BAs(001) covered by ZrC by r2SCAN with HSE06 band edges (remark: this method failed a lab check: a barrier's change between two contacts on one III–V crystal; this method failed a lab check: a barrier's change between two nitrides or other such compounds on Si or Ge) -> Schottky barrier to the conduction band 0.903 eV, Schottky barrier to the valence band 0.858 eV
P4/nmm BiOCl(001) on Pbca PdS2(001) by r2SCAN+rVV10 with HSE06 band edges -> valence band offset of BiOCl with respect to PdS$_{2}$ -2.82 eV, conduction band offset of BiOCl with respect to PdS$_{2}$ -0.366 eV
I4/mmm In(101) on F-43m GaSb(111)B, fit 2 by r2SCAN+rVV10 with HSE06 band edges (remark: this method failed a lab check: a barrier's change between two metals on one substrate) -> Schottky barrier to the conduction band 0.647 eV, Schottky barrier to the valence band -0.0331 eV [measured: In on GaSb: Schottky barrier for electrons = 0.6 eV (300 K, n-type, highest reported value)]
Nb3 Si4 Y2 (Pnma, no. 62) by r2SCAN meta-GGA -> magnetization M 0.00 μ_B/atom
Fm-3m KCl(110) on Immm K2PtS2(011), fit 2 by r2SCAN+rVV10 -> W$_{sep}$ 0.423 J/m2, minimum atom–atom distance between film and substrate 3.01 Å, interface dipole 0.358 eV
L12 LuAl$_{3}$ by r2SCAN meta-GGA -> bulk modulus B 89 GPa
Co2 O4 Sr1 (Pnma, no. 62) by DFT (PBEsol) -> shear modulus G 101 GPa, modulus of elasticity in tension 259 GPa
Fm-3m PbS(100) on I-42d ZnSnAs2(100) by r2SCAN+rVV10 with HSE06 band edges -> valence band offset of PbS with respect to ZnSnAs$_{2}$ -0.302 eV, conduction band offset of PbS with respect to ZnSnAs$_{2}$ -0.502 eV
Y2Hf2Cu2O (I4/mmm) by r2SCAN meta-GGA -> shear modulus G 55 GPa, modulus of elasticity in tension 142 GPa
rhombohedral Al$_{2}$O$_{3}$(0001) with a cubic Ir(111) overlayer by r2SCAN+rVV10 with HSE06 band edges (remark: this method failed a lab check: a barrier's change between two metals on one substrate) -> Schottky barrier to the conduction band 4.40 eV, Schottky barrier to the valence band 3.80 eV
NaNbO$_{3}$/AgNbO$_{3}$ grown on SrTiO$_{3}$(001) by a dielectric-dependent hybrid with spin–orbit coupling -> valence band offset of NaNbO$_{3}$ with respect to AgNbO$_{3}$ -1.01 eV, theoretical band gap of NaNbO$_{3}$ 3.48 eV, theoretical band gap of AgNbO$_{3}$ 2.18 eV
bilayer with HfSeS on top of HfSe$_{2}$ by r2SCAN+rVV10 -> binding energy E$_{b}$ 13.6 meV/Å², d$_{interlayer}$ 3.39 Å, interface dipole -0.00537 eV